Simulation summary

When the etch step (*NH)Si(CH3)3 + HF(g) + H2O(g) → *NH2 + H2O(g) + SiF(CH3)3(g) (HF breaking the last Si-N back bond, with H2O as the proton's relay) on hydroxylated α-cristobalite SiO2(101) (4.9 OH/nm², single silanols) (1.63 nm² supercell) is calculated with HSE06-D3(BJ)//r2SCAN+rVV10 with a CCSD(T) cluster correction (remark: r2SCAN+rVV10 missed its lab check on barriers; a better way to the gas may need less), the overall activation energy (maximum energy rise from any state to any later state, desorption included) is 1.18 eV.
When the etch step *Al + *OH + HF(g) + NH3(g) → *Al-F + H2O(g) + NH3(g) (HF turning OH into H2O, with NH3 as the proton's relay) on alpha-Al2O3(1-102) bearing 4.1 terminal OH/nm² and 4.1 bridging OH/nm² (1.22 nm² supercell) is calculated with r2SCAN+rVV10 (remark: not checked against measurements; a barrierless path may exist; a better way to the gas may need less; a higher saddle may lie on the way; the saddle covers only a later part of the step), the overall activation energy (maximum energy rise from any state to any later state, desorption included) is 2.82 eV.
We ran RPBE on rescaled rev-vdW-DF2 geometries on outward hydrogen transport at the (100)-oriented rhodium surface (initial state: most stable site 2.15–4.3 Å deep, final state: most stable subsurface site down to 2.15 Å, moving atom: the most weakly adsorbed of 9 H per cell (15.5 nm⁻²), others remain adsorbed) (remark: not checked against measurements) and found that its overall energy barrier without zero-point correction is 0.42 eV.
When F diffusion toward the bulk at the Mo(111) surface (9.7 F/nm² adlayer (5/cell), weakest-bound atom, subsurface ≤ 2.15 Å deep → 2.15–4.3 Å deep, most stable site of each range, rest on the surface) is calculated with r2SCAN+rVV10 on rescaled rev-vdW-DF2 geometries (remark: not checked against measurements; metastable, as a structure with another adatom moved lies lower), the overall energy barrier without zero-point correction is 0.41 eV.
We ran BEEF-vdW on rescaled rev-vdW-DF2 geometries on outward nitrogen transport at the (10-10)-oriented ruthenium surface (initial state: most stable site 2.15–4.3 Å deep, final state: most stable subsurface site down to 2.15 Å, moving atom: the most weakly adsorbed of 7 N per cell (10.1 nm⁻²), others remain adsorbed) (remark: not checked against measurements; the saddle leads to a state with another adatom moved) and found that its overall energy barrier without zero-point correction is 0.94 eV.
When the etch step (*Ge)GeF3 + F(g) → *Ge• + GeF4(g) (F• breaking the last Ge-Ge back bond; once the site has reacted with 2 F2) on Ge(111), with one F on each top Ge atom (1.25 nm² cell) is calculated with r2SCAN+rVV10 (remark: this method missed its lab check on barriers; an adsorbed atom starts beneath the surface; its electronic state is in doubt; no saddle was found; semilocal DFT tends to lower or remove radicals' barriers), the overall energy barrier, desorption included (largest energy rise from any state to any later state) is 0.50 eV.
We ran HSE06-D3(BJ)//r2SCAN+rVV10 on the ligand transfer F* + SiCl2(CH3)2 → Cl* + SiFCl(CH3)2, which hands Cl to a top In atom (originally bonded to 6 F) on InF3(01-12) (1.17 nm² cell) (remark: r2SCAN+rVV10 missed its lab check on barriers; a more strongly bound state lies off this path) and found that its overall energy barrier, desorption included (largest energy rise from any state to any later state) is 0.43 eV.